{"formula": "Cs3O2Pd", "sg": "No. 136", "xc": "HSE06", "calculated least direct gap [eV]": 1.73}
{"formula": "CuFe2KS4", "sg": "No. 9", "xc": "r²SCAN", "calculated least direct gap [eV]": 1.27}